{"formula": "monoclinic HfO2", "sg": "P21/c", "case": "S on O's site next to interstitial N, charge -3, on the O site with 3 Hf at 2.04 to 2.14 Å", "xc": "DFT-r2SCAN", "remark": "such values missed their lab check, which had only other elements; the frozen core may make Hf's shifts 10 to 20% too large", "initial-state Hf 4f core-level binding energy shift relative to the pristine crystal for an atom 1.9 Å from the defect center [eV]": -0.99, "initial-state Hf 4f core-level binding energy shift relative to the pristine crystal for an atom 2.0 Å from the defect center [eV]": -0.81, "initial-state ΔEB(Hf 4f), defective minus perfect crystal, for a single atom 2.3 Å from the defect centre (lower signed value of 2 site types there) [eV]": -0.87, "initial-state Hf 4f core-level binding energy shift relative to the pristine crystal for an atom 2.3 Å from the defect center (higher value of 2 inequivalent site types at that distance) [eV]": -0.68, "initial-state Hf 4f core-level binding energy shift relative to the pristine crystal for an atom 3.9 Å from the defect center [eV]": -0.69, "initial-state Hf 4f core-level binding energy shift relative to the pristine crystal for an atom 4.7 Å from the defect center [eV]": -0.58}